- zinc-blende gallium arsenide in F4̄3m, V_Ga defect, charge 0, spin 3/2, about C3v symmetry, nucleus: As with 4 Ga at 2.45 to 2.47 Å, 6.9 Å from the atom with the most spin, mean of 6 alike: HSE06 hybrid DFT (remark: the isotropic part lacks core polarization; in a test radical the isotropic part was over 25% off the all-electron value) Fermi contact hyperfine constant of ⁷⁵As 5.02 MHz, ⁷⁵As anisotropic HFCC (A∥ − A_iso)/2 5.97 MHz